Calculations on an In atom (bonded to 5 O; 3.45 Å from the defect) at an O vacancy (charge 0; the missing O was bonded to 1 In, 1 Ga and 1 Zn; nearest metals In at 1.6 Å, Ga at 1.6 Å, Zn at 2.7 Å, Zn at 3.1 Å and Ga at 3.4 Å) in amorphous InGaZnO4 with r2SCAN (remark: not checked against measurements; a learned potential made the glass; with the core hole its sign may differ) yield an initial-state contribution to the In 1s binding energy shift from the average over In atoms in the defect-free film of -0.01 eV and an In 1s BE shift (initial state only, same atom, defective minus pristine) of 0.04 eV.

With DD-PBE0 on HSE06 geometries, we obtain for a Mo substitutional on Hf ($\mathrm{Mo_{Hf}}$) in monoclinic HfO$_2$ (charge -2, spin 1, about C1 symmetry, nucleus: O with 2 Hf at 1.98 to 2.07 Å and 1 Mo at 2.17 Å, 2.17 Å from the atom with the most spin) (remark: this charge is never the stable one) a ¹⁷O Fermi contact term of 3.05 MHz, an axial component of the ¹⁷O hyperfine tensor, (A∥ − A$_{iso}$)/2 of -1.08 MHz, an eQV_zz/h at the ¹⁷O nucleus of -1.71 MHz and a net spin within the atom's Voronoi cell of 0.027 electrons.

Calculations on a Ga atom (bonded to 4 O; 2.35 Å from the defect) at interstitial H (charge +1; as a hydroxyl; nearest metals Ga at 2.4 Å, In at 2.6 Å, In at 2.9 Å, Zn at 3.0 Å and Ga at 3.1 Å) in a-InGaZnO (In:Ga:Zn = 2:3:1) with LAK on r2SCAN geometries (remark: such values missed their lab check; a learned potential made the glass; includes a lasting rearrangement of the glass) yield a quadrupole interaction constant C_Q of the ⁷¹Ga nucleus of 16.8 MHz.

With r2SCAN+rVV10, we obtain for CoCp(CO)2 adsorbed on α-quartz SiO2(0001) with 9.7 geminal silanols per nm² (coverage 0.70 per nm², intact) a min. nonbonded d(Co···O), Co in adsorbate, O in surface of 3.40 Å, a largest change in Co–C bond distance upon adsorption of 0.043 Å and a largest change in C-C bond length on adsorption of 0.025 Å.

With PBEsol (partly with r2SCAN force constants) + T-matrix and Boltzmann transport, we obtain for a Ga substitutional on Zn ($\mathrm{Ga_{Zn}}$) in ZnO (zinc oxide) (+1 charge state, 1 × 10²⁰ defects per cm³, at 300 K within the relaxation time approximation, excluding scattering by free carriers) (remark: the same calculation in r2SCAN missed its lab check on dopants that give free carriers; the defect's scattering is probably a little low) a phonon frequency f_50 at 50% of the accumulated κ$_{ph}$ of 2.0 THz and a phonon MFP Λ at κ$_{cum}$/κ$_L$ = 50% of 140 nm.

With RPBE//rev-vdW-DF2, we obtain for the reaction Mo(CO)6* → Mo(CO)5* + CO* on Mo(110) precovered with 11.4 O per nm² (1.75 nm² cell) (remark: the layer has a lower arrangement that the search missed; the layer rearranges into a higher form than its reference, and a lower one may exist) a saddle-point energy with respect to the gaseous reactant of 2.24 eV and a difference in gas-referenced transition-state energy between the covered and clean surfaces (covered − clean) of 4.37 eV.

With r2SCAN on HSE06 geometries, we obtain for an O interstitial defect ($\mathrm{O_{i}}$) in 4H-SiC (4H polytype, charge -1, spin 1/2, about Cs symmetry, nucleus: C with 4 Si at 1.82 to 1.88 Å, 1.88 Å from the atom with the most spin) (remark: this charge is never the stable one; probably depends on the cell's size) a net spin within the atom's Voronoi cell of 0.032 electrons.

With HSE06, we obtain for a substitutional Nb impurity ($\mathrm{Nb_{C}}$) in C (space group Fd$\bar{3}$m) (atoms exchanged with reservoirs of the pure elements) (remark: not converged with the cell's size; a hybrid suits this metal reservoir poorly; not checked against measurements) a charge-state -1 formation energy (E$_F$ at the VB maximum) of 16.91 eV.

With HSE06, we obtain for an As dangling bond (backed by two Ga) near the interface of Al2O3 on As-terminated GaAs(001) (0.7 Å into the GaAs from interface 1, the upper As-terminated (001) face of GaAs against Al2O3, total charge +1, reaction: As-H + H on an anion → bare As + H2) (remark: one path at one site in one model; the bonds that change differ from those named; not checked against measurements) an E$_{initial}$ w.r.t. isolated dangling bond (q = 0) + H$_2$(g) + hole at the GaAs VB edge of 0.95 eV, a ΔE of the transition state vs. lone neutral DB, free H$_2$ and one hole at E$_{VBM}$(GaAs) of 1.16 eV and a final-state energy E$_{FS}$ measured from the separated neutral dangling bond, gas-phase H$_2$ and hole at the top of the GaAs valence band of -0.92 eV.

With rev-vdW-DF2, we obtain for the reaction cyclo[C(CH(CH3)2)CH2CH2CH(CH3)CH2CH2]* → cyclo[C(CH(CH3)2)CH2CH2CH(CH3)CH2CH]* + H* on Ru(10-15) a TS C···H distance (bond cleavage) of 1.43 Å, a rigid-slab imaginary frequency at the first-order saddle point, given as a positive number of 609 cm-1, a net charge on the adsorbate at the saddle point (Bader partitioning) of -0.12 e and a ZPE correction to E$_a$,fwd of -0.09 eV.

With ωB97M-V/SMD//B3LYP-D4, we obtain for the aqueous cleavage of the Ge-S bond of Ge(OH)3-SGeH3 (a cluster model of sulfur-passivated germanium) by acid hydrolysis with H3O⁺ (microsolvated by 3 extra waters, 1 mol/L etchant, associative route, not the most favorable path found) (remark: this method missed its lab check; probably too high, as the hydronium must stay beside the bond) an activation free energy at 25 °C (largest rise from the reactants or any earlier minimum) of 105.2 kJ/mol.

With rev-vdW-DF2, we obtain for IrP2 (space group P21/c) (remark: not checked against measurements) an E$_{form}$ (from solid Ir and black phosphorus) of -0.74 eV/atom.

With rev-vdW-DF2, we obtain for an ordered monolayer of the thiol C8H18S (R-SH → RS* + H*, R = octyl, H* on a surface anion) on clean GaN(10$\bar{1}$0) surface (2.43 molecules per square nanometre, with 2 in the computational cell) (remark: this kind of calculation missed its lab check) a z$_{max}$(molecules) − z$_{max}$(uncoated surface), excluding H atoms of 6.8 Å.

Calculations on iodine replacing one titanium atom 4.6 Å below the C54 TiSi$_2$(131) surface terminated by silicon and titanium (a < b < c setting) with BEEF-vdW on rescaled rev-vdW-DF2 geometries (remark: the same calculation in rev-vdW-DF2 missed its lab check on pure metals; metastable, as a structure with a displaced host atom lies lower) yield a substitution energy ΔE$_{sub}$ (I source: HI gas minus 0.5 H$_2$, Ti sink: solid Ti) of 6.63 eV.

Calculations on CH$_3$C(C)C(CH$_2$)CH$_3$ adsorption on Ru/Si-terminated CsCl-type RuSi(110) with optB88-vdW//rev-vdW-DF2 (remark: the same calculation in rev-vdW-DF2 missed its lab check) yield a formation energy relative to CH$_4$(g) and H$_2$(g) of 5.32 eV.

Calculations on a surface Al atom (bonded to 6 Ni and 2 Al, and to Cl of the adsorbate; 0.2 Å above the adsorbate-free surface's top heavy atom; one of 2 alike) beside intact adsorbed InCl3 on bare NiAl(110) (coverage 1.08 per nm²) with PBEsol ΔSCF on r2SCAN+rVV10 geometries (remark: its lab check passed, but had no case like this) yield a binding energy offset of the aluminum 2p3/2 photoemission peak from the substrate's own peak of 0.46 eV.

Calculations on the uncharged aqueous species [VOCl$_2$(OH)(H$_2$O)$_2$] (octahedral, spin multiplicity 1) with ωB97M-V/SMD//B3LYP-D4 with 12 explicit outer waters (remark: a species may have a lower form) yield a total IAO charge of the explicit outer hydration shell of 0.33 e.

Calculations on a 5-layer stack of MoS2 in AbA BaB AcA BaB AbA stacking (sites lettered from the bottom, anions in capitals) with rev-vdW-DF2 with spin-orbit coupling (remark: not checked against measurements) yield a conduction band minimum at 0.53 of the way along Γ–K relative to the top vacuum level of -4.586 eV, a CBM weight on layer 1 from the bottom of 10 %, a CBM weight on layer 2 from the bottom of 28 %, a CBM weight on layer 3 from the bottom of 23 %, a CBM weight on layer 4 from the bottom of 28 % and a CBM weight on layer 5 from the bottom of 10 %.

With scalar-relativistic r2SCAN, we obtain for a pair of neutral Se and Au atoms in vacuum (lowest-lying state found, measured from the free-atom dissociation limit) (remark: not checked against measurements) an interaction potential at an internuclear distance of 0.35 Å of 9201.9 eV, an interaction potential at an internuclear distance of 0.4 Å of 6334.4 eV, an interaction potential at an internuclear distance of 0.45 Å of 4471.5 eV, an interaction potential at an internuclear distance of 0.5 Å of 3186.5 eV, an interaction potential at an internuclear distance of 0.6 Å of 1678.4 eV and an interaction potential at an internuclear distance of 0.7 Å of 955.0 eV.

Calculations on an H atom (neighbours Ga at 1.80 Å (which has 4 O), In at 2.04 Å (5 O), In at 2.25 Å (4 O); nearest O at 2.38 and 2.40 Å) at an O vacancy holding one H (charge +1; as H on metal; the missing O was bonded to 2 In and 1 Ga; nearest metals Ga at 1.8 Å, In at 2.1 Å, In at 2.2 Å, Ga at 3.1 Å and Ga at 3.2 Å) in a-InGaZnO (In:Ga:Zn = 1:3:2) with r2SCAN (remark: such values missed their lab check, which had only other elements; a learned potential made the glass) yield a ²H quadrupolar coupling constant (C_Q) of -0.032 MHz and an electric field gradient asymmetry parameter of 0.51.

Calculations on the reaction Si-H + HF → Si-F + H2 of one molecule with one Si-H bond in hydrogenated amorphous silicon carbonitride (SiCN:H) with 21% H (modelled as Si46N32C26H28) (at one 1.49 Å bond picked as typical, with the attacked Si bonded to H at 1.49, N at 1.87, C at 1.88 and C at 1.98 Å, and the leaving H to 1 Si, with the molecule beside it, before it reacts) with r2SCAN+rVV10 (remark: the glass is a bond-switching model) yield a Bader atomic charge Q of the attacked silicon centre of 2.74 e, a QTAIM charge of the leaving H atom of -0.67 e, a net atomic charge of the molecule's F from Bader analysis of -0.81 e and a net Bader charge on the transferring H of 0.73 e.

Calculations on atomic N on the Rh(111) surface (1.8 N atoms/nm², most stable site) with rev-vdW-DF2 (remark: this method missed its lab check on pure metals) yield a reaction energy ΔE of NH$_3$(g) → N(ads) + 3/2 H$_2$(g) (ΔE < 0 exothermic) of 0.33 eV.

Calculations on the band of the antisymmetric Si-Cl stretch of Cl bonded to Si (2 modes per cell) at the reacting site after the step SiHCl3(g) → SiCl3* + H* (at two bonded surface atoms (bare Si and bare Si)) on otherwise hydrogen-terminated Si(110) surface (in-plane cell area of 1.3 nm²) with PBEsol (remark: the product may have lower forms) yield a bond length averaged over the stretching bonds of 2.057 Å.

Calculations on an Al atom (bonded to 4 O at 1.74 to 1.86 Å; 2.3 Å from the defect's centre; 4.1 Å into the amorphous Al2O3 from the interface at the N face (000-1) of Al0.25Ga0.75N) at an O vacancy (charge 0; 3.2 Å into the amorphous Al2O3 from the interface at the N face (000-1) of Al0.25Ga0.75N) in a stack of Al$_2$O$_3$ film on the Al$_{0.25}$Ga$_{0.75}$N(0001) substrate with HSE06 ΔSCF (remark: atoms' shifts narrowly missed their lab check; one small model of the interface; the glass has partly ordered; the frozen core made Al's shifts 12% off in test molecules) yield a change in the same atom's Al 2p binding energy on introducing the defect of -0.46 eV.

Calculations on gaseous RhF2(OH) (name: difluoro(hydroxo)rhodium) with binary-encounter-Bethe (BEB) theory on Hartree-Fock orbitals with an ωB97M-V threshold (remark: not checked against measurements; Hartree-Fock's electronic state may differ from DFT's) yield a total ionisation cross section σ$_{ion}$ for 12 eV electrons of 0.0249 Å², a total ionisation cross section σ$_{ion}$ for 15 eV electrons of 0.180 Å², a total ionisation cross section σ$_{ion}$ for 20 eV electrons of 1.20 Å², a total ionisation cross section σ$_{ion}$ for 30 eV electrons of 3.62 Å², a total ionisation cross section σ$_{ion}$ for 50 eV electrons of 6.15 Å² and a total ionisation cross section σ$_{ion}$ for 70 eV electrons of 7.19 Å².

Calculations on a freestanding Hf$_{0.5}$Zr$_{0.5}$O$_2$ membrane with (011) faces and 8 cation layers, derived from the polar oIII polymorph (Pca2_1) (polar axis c, Hf and Zr in alternate planes, with 1 × (O replaced by NH) on each face per 37 Å² cell, faces named by its polarization as cut) with r2SCAN+rVV10 (remark: not checked against measurements; the film left that phase as it relaxed, and what it became depends on the search) yield an average M–(μ_3-NH) bond length at the P+ surface of 2.26 Å, an avg. Bader partial charge of NH (bound to 3 cations, positive polar surface) of -1.20 e, a mean cation–O bond length for 3-coordinate O on the positively polarized surface of 2.14 Å and an avg. Bader charge of O (CN = 3, +P surface) of -1.32 e.

Calculations on an O vacancy with added 2 H near the interface of amorphous Al2O3 on amorphous SiO2 (2.1 Å into the amorphous Al2O3 from interface 1) with r2SCAN (remark: one site in one model; not checked against measurements) yield a binding energy (positive if bound) relative to 2 separate atoms of interstitial H 2.1 Å into the amorphous Al$_2$O$_3$, Fermi level at the CBM of amorphous Al$_2$O$_3$ of -0.34 eV.

With B3LYP-D4/C-PCM, we obtain for the third transition state in the aqueous cleavage of the Si-N bond of Si(NH2)2F-NHSiH3 (a cluster model of silicon nitride) by water (2 further explicit waters, in pure water, associative path; at this point: H transfer) a distance between the central Si and the leaving N of 1.908 Å and an imag. freq. (abs. value) of 708 cm-1.

With ωB97M-V//ωB97X-D3(BJ), we obtain for the gas-phase dissociation HCl⁻ (in loosely held pieces) → Cl⁻ + H (remark: not checked against measurements; the ion is at best metastable) a fragmentation energy at 0 K of 0.19 eV.

With LDA on r2SCAN+rVV10 geometries, we obtain for a freestanding ZrO$_2$ membrane with (010) faces and 6 cation layers, derived from the monoclinic P21/c polymorph (2 HCl adsorbed on each surface per 27 Å² cell) (remark: not checked against measurements) a surface energy per unit area (mean of both faces, relative to the crystal and free HCl at 0 K) of -0.47 J/m^2, a relative energy (references: bulk monoclinic P21/c and free HCl, 0 K) of -132.1 meV per cation and an energy of adsorption on the initially bare film, per HCl (negative when energetically favoured) of -1.718 eV.

Calculations on an O atom (neighbours Zn at 1.86 Å (which has 4 O), Zn at 1.90 Å (4 O), Zn at 1.92 Å (4 O)) in a-InGaZnO (In:Ga:Zn = 1:3:6) (pristine, quenched model 1, 1 eV broadening, energies calibrated against the measured ZnO peak) with LAK with a full core hole on r2SCAN geometries (remark: such values missed their lab check; a learned potential made the glass) yield a leading-edge position of the O K-edge XAS at σ$_{abs}$ = 0.25 Mb of 531.49 eV, an O K-edge XAS centroid (528–548 eV) of 538.34 eV, an O K-edge XANES peak energy (peak 1 of 3) of 534.2 eV, an energy of the 2nd of 3 maxima in the oxygen K-edge X-ray absorption spectrum of 536.8 eV and an O K-edge absorption peak energy (3rd of 3 peaks) of 542.8 eV.

With PBE0-D3(BJ), we obtain for the gas-phase reaction Rh(acac)(C2H4)2 → Rh(acac)(C2H4) + C2H4 (acac: acetylacetonato) a Rh-C bond length to the leaving ligand in the reactant of 2.101 Å, a summed Wiberg-Mayer bond order to the departing ligand of 1.10, a QTAIM charge of the leaving ligand in the reactant of -0.05 e and a D$_e$ to unrelaxed fragments of 229 kJ/mol.